Computed values

Y4Al5Zn [Amm2], +1% [100] uniaxial strain | OFR2 | DOS within ~0.2 eV of EF 0.777 states/eV per atom
Pd2BiTe [P-6m2], ε = +2.4% along [1-100], all other strain components zero | PBEsol | DOS within ~0.2 eV of EF 0.530 states/eV per atom | mean magnitude of the group velocity on the Fermi surface 5.718 10⁵ m/s | strain energy Es 5.269 meV atom⁻¹ | longitudinal stress in uniaxial tension (+) or compression (−) 3.171 GPa
WRh4 [I4/m] | PBEsol | DOS within ~0.2 eV of EF 1.184 states/eV per atom
V2FeNi3 [P4/mmm] | PBEsol | DOS within ~0.2 eV of EF 0.847 states/eV per atom | spin polarisation of the electronic states near the Fermi level -2.11 % | maximum local spin moment 2.427 μ_B
Pb3Si6C [Imm2] | optB86b-vdW | DOS within ~0.2 eV of EF 0.194 states/eV per atom
ZrSeTe [P21/m], pressure: 8 GPa | LDA | DOS within ~0.2 eV of EF 0.288 states/eV per atom
Y2Pd3ZnSi4 [P-4m2] | vdW-DF3-opt1 | DOS within ~0.2 eV of EF 0.309 states/eV per atom
TaPd5Si [P4/mmm] | optB88-vdW | DOS within ~0.2 eV of EF 0.743 states/eV per atom | shear modulus (VRH average) 50.90 GPa | Young's modulus (Voigt–Reuss–Hill average) 139.8 GPa | C11 233.6 GPa | C12 175.6 GPa | C13 143.0 GPa
La4PtSe3 [Cmmm] | vdW-DF | DOS within ~0.2 eV of EF 0.745 states/eV per atom
L12 PdCu3, ε = +1.5% along [110], all other strain components zero | HSE06 (remark: doubtful: the k-mesh, or the interpolation on it, may be too coarse) | DOS within ~0.2 eV of EF 0.262 states/eV per atom | mean magnitude of the group velocity on the Fermi surface 9.931 10⁵ m/s
Ni5Al4Ge [P4/mmm] | WC | DOS within ~0.2 eV of EF 0.396 states/eV per atom
SrAu3Sn [P4/nmm] | r²SCAN+rVV10+SOC | DOS within ~0.2 eV of EF 0.428 states/eV per atom
FeB-type TiSi [Pnma], applied [001]–[010] shear of +6.75% | HSE06 | DOS within ~0.2 eV of EF 0.198 states/eV per atom | strain energy Es 21.45 meV atom⁻¹ | τ 6.918 GPa
Cu2SnTe3 [Imm2], pressure: 2 GPa | r2SCAN | DOS within ~0.2 eV of EF 0.080 states/eV per atom
URuSb2 [P4/nmm] | HSE06 | DOS within ~0.2 eV of EF 0.438 states/eV per atom | spin polarisation of the electronic states near the Fermi level 15.78 % | maximum local spin moment 2.144 μ_B
PdNi5B2 [Immm] | PBEsol | DOS within ~0.2 eV of EF 0.561 states/eV per atom | shear modulus (VRH average) 71.29 GPa | Young's modulus (Voigt–Reuss–Hill average) 193.4 GPa | ν (Hill average) 0.357 | longitudinal acoustic velocity (polycrystalline average) 6.055 km/s | polycrystalline transverse sound velocity 2.858 km/s